Calculated properties

Within DFT-LDA, a substitutional S impurity at the O site (S_O) in CaBiO2I (Cmcm) (on 1 of 12 sublattice sites) (remark: doubtful: it includes the strain energy of another functional's geometry) is found to have an energy of substitution of 3.3 eV. Within rVV10, P substituting for Se (site 1 of 4) in TaMoS2Se2 (P3m1) (1 in 12) is found to have an energy of substitution of 1.2 eV.